Simulation summary

FeCrTe2 (Imm2, No. 44), (010) surface, 5.7 Å film | AM05 | calculated Eg: 0.0 eV
anti-ThCr2Si2-type BiLa2O2, neutral La vacancy, 25-atom cell | r2SCAN (remark: doubtful: the average over energy may be far from the value at the Fermi level itself, and can even change the other way) | DOS near EF (about ±0.4 eV): 0.250 states/eV per atom
GaB3SbP3 (R3m) | PBEsol | E_form: 0.0 eV/atom
Mo2S3Te (Cm), sheet, 2 layers | GLLB-SC | hole conductivity effective mass (directional harmonic mean): 2.033 m0